CaMnFe4O8 (space group F-43m) by r2SCAN+U => net moment per magnetic atom from an unconstrained noncollinear calculation 3.00 Bohr magnetons
In2GaVO6 (space group P-6m2) by r2SCAN => net moment per magnetic atom from an unconstrained noncollinear calculation 2.00 Bohr magnetons
Cu3MnRh4O9 (space group P-6m2) by r2SCAN+U => net moment per magnetic atom from an unconstrained noncollinear calculation 0.00 Bohr magnetons
Ca5Cu6O12 (space group P2/c) by r2SCAN+U => net moment per magnetic atom from an unconstrained noncollinear calculation 0.00 Bohr magnetons
CsFeO2 (space group C2/c) by r2SCAN+U => net moment per magnetic atom from an unconstrained noncollinear calculation 0.00 Bohr magnetons
Tb13Cr3Ge2Te12 (space group P4mm) by r2SCAN (remark: 4f moments left out) => net moment per magnetic atom from an unconstrained noncollinear calculation 1.34 Bohr magnetons, net magnetization μ₀M with unconstrained spin directions 0.06 T
Sr2AlRuO6 (space group Fm-3m) by r2SCAN => net moment per magnetic atom from an unconstrained noncollinear calculation 0.00 Bohr magnetons
MnTcO3 (space group R-3) by r2SCAN+U => net moment per magnetic atom from an unconstrained noncollinear calculation 1.00 Bohr magnetons
Zr2MoO6 (space group P-1) by r2SCAN+U => net moment per magnetic atom from an unconstrained noncollinear calculation 2.00 Bohr magnetons
CaMn8O16 (space group Pc) by r2SCAN+U => net moment per magnetic atom from an unconstrained noncollinear calculation 0.00 Bohr magnetons
MgMo2O4 (space group Fd-3m) by r2SCAN+U => net moment per magnetic atom from an unconstrained noncollinear calculation 0.00 Bohr magnetons
NaCuCoSe2 (space group P3m1) by r2SCAN => net moment per magnetic atom from an unconstrained noncollinear calculation 0.00 Bohr magnetons
Mn2NF3 (space group F-43m) by r2SCAN+U+rVV10 => net moment per magnetic atom from an unconstrained noncollinear calculation 4.00 Bohr magnetons
Cu3FeGaRh3O9 (space group P3m1) by r2SCAN+U => net moment per magnetic atom from an unconstrained noncollinear calculation 0.00 Bohr magnetons
barium cuprate (BaCuO2) (space group C2) by r2SCAN+U+rVV10 => net moment per magnetic atom from an unconstrained noncollinear calculation 0.00 Bohr magnetons
Ca5V3O13 (space group P63/m) by r2SCAN => net moment per magnetic atom from an unconstrained noncollinear calculation 0.00 Bohr magnetons
iron oxybromide (FeOBr) (space group Pmmn) by r2SCAN+U+rVV10 => net moment per magnetic atom from an unconstrained noncollinear calculation 0.00 Bohr magnetons
Ba2MnO4 (space group I4/mmm) by r2SCAN+U => net moment per magnetic atom from an unconstrained noncollinear calculation 0.00 Bohr magnetons
Ni2W2O9 (space group Cmc21) by r2SCAN+U => net moment per magnetic atom from an unconstrained noncollinear calculation 0.00 Bohr magnetons
BiRuO4 (space group C2) by r2SCAN+rVV10 => net moment per magnetic atom from an unconstrained noncollinear calculation 0.00 Bohr magnetons
Ba3Y2Ir2O12 (space group Pn-3m) by r2SCAN => net moment per magnetic atom from an unconstrained noncollinear calculation 0.00 Bohr magnetons
BaLaNiRuO6 (space group R3) by r2SCAN => net moment per magnetic atom from an unconstrained noncollinear calculation 0.00 Bohr magnetons
CuFeSc2O5 (space group Pna21) by r2SCAN+U => net moment per magnetic atom from an unconstrained noncollinear calculation 0.00 Bohr magnetons
Cu3InO6 (space group Cmmm) by r2SCAN+U => net moment per magnetic atom from an unconstrained noncollinear calculation 0.00 Bohr magnetons